Computed values

crystal	symmetry	method	volume [Å³ per atom]
NbTa$_{2}$Na$_{3}$O$_{9}$	No. 164	MACE-MPA-0 (machine-learned potential)	13
Hg$_{2}$Cd$_{2}$SSe$_{3}$	No. 6	Stillinger-Weber (force field)	27
Sn$_{8}$PtPd	No. 21	PBE	25
TiZrO$_{4}$	No. 30	PET-OMat-S (machine-learned potential)	12